formula & space group & case & functional & remark & result \\
\hline
ScAuIn$_{5}$ & P4/mmm & Al atom occupying an In lattice site (11-fold site), 1 of 20 replaced & HSE12s & - & DOS near E$_{F}$ (about ±0.4 eV) 0.375 states/eV per atom \\
Sc$_{5}$MnCu$_{4}$(110) surface & P4/mmm & film thickness 4.5 Å & r2SCAN+rVV10 & - & DOS near E$_{F}$ (about ±0.2 eV) 0.829 states/eV per atom; spin polarization near E$_{F}$ -10.61 %; max. atomic spin moment m$_{s}$ 3.682 μ_B \\
NpRh2Ge2 & I4/mmm & (100) surface, 6.1 Å film & r2SCAN & doubtful: the cell isn't fully relaxed & magnetic moment 0.87 μB per atom \\
NiO$_{2}$F & C222$_{1}$ & neutral native O interstitial, simulation box of 32 atoms & r2SCAN+rVV10 & - & DOS near E$_{F}$ (about ±0.4 eV) 0.169 states/eV per atom; spin polarization near E$_{F}$ 93.54 %; net spin magnetic moment per cell 8 μ_B; max. atomic spin moment m$_{s}$ 1.345 μ_B \\
MgLaPt$_{4}$Al$_{2}$(11$\bar{2}$0) surface & R$\bar{3}$m & film thickness 10.7 Å & r2SCAN+rVV10 & - & E$_{vac}$ − E$_{F}$ 4.22 eV \\
YTiSi$_{2}$O$_{7}$ & C2 & neutral O vacancy (site 2 of 4), simulation box of 33 atoms & PBEsol & - & largest displacement of a host atom 0.217 angstrom \\
LaIrAl$_{6}$ & P4/mmm & - & r2SCAN+SOC & - & DOS near E$_{F}$ (about ±0.4 eV) 0.313 states/eV per atom \\
CaRhSb2 & R3m & (11-20) surface, 8.5 Å film & HSE06 & doubtful: it includes the strain energy of another functional's geometry & surface energy γ 0.71 J/m^2 \\
Ir$_{2}$Ni$_{4}$In$_{2}$C & P4/mmm & neutral C vacancy, simulation box of 36 atoms & HSEsol & - & DOS near E$_{F}$ (about ±0.4 eV) 0.364 states/eV per atom \\
Na$_{2}$AcSbTe$_{4}$ & P2/m & Se atom occupying a Te lattice site (next to 1 Ac, 3 Na and 2 Sb), 1 of 16 replaced & r2SCAN & - & substitutional energy -0.32 eV \\
Sr$_{3}$Pt$_{7}$Zn$_{2}$ & C2/m & Ga atom occupying a Zn lattice site, 1 of 6 replaced & HSE06 & - & DOS near E$_{F}$ (about ±0.4 eV) 0.346 states/eV per atom \\
AlIn$_{3}$Cu$_{2}$ & Fmm2 & - & PBEsol & - & reflectivity at 589 nm 81.17 %; real refractive index (589 nm) 2.182; extinction coefficient at 589 nm 6.019; real refractive index (193 nm) 0.435; extinction coefficient at 193 nm 1.985 \\